DFT results

We ran DFT (r2SCAN) on disodium oxide (Pnma, no. 62) (+2% strain applied along the [100] axis) and found that its calculated band gap E$_g$ is 2.67 eV.
When calcite-type zinc carbonate (+1.5% biaxial strain parallel to (0001)) is calculated with DFT (PBEsol), the hole effective mass m$_h$* harmonically averaged over directions is 1.665 m_e, the strain energy E$_s$ is 3.453 meV per atom and the half-trace of the in-plane stress tensor (compression negative) is 4.183 GPa.
As measured, SiO2 (quartz, P3121) at ambient pressure has a refractive index of 1.5442 (at 589 nm, 293 K). As measured, SiO2 (α-quartz, P3121) at ambient pressure has an electronic permittivity of 2.4 and a size of the birefringence of 0.0092 (single crystal, at 550 nm). We ran DFT (r2SCAN) on alpha-quartz silicon dioxide (P3$_2$21, no. 154) (pressure: 6 GPa) and found that its lowest zone-center optical phonon frequency (negative if imaginary) is 150.4 cm^-1, its mean electronic dielectric constant ε$_∞$ is 2.522, its static refractive index n(0) averaged over directions is 1.588 and its birefringence Δn (n$_e$ − n$_o$) is 0.011.
When InB$_3$N$_2$As$_2$ (P3m1, no. 156) is calculated with GFN1-xTB (tight binding) (remark: without LO-TO splitting), the ω$_{max}$(Γ) is 876 cm^-1.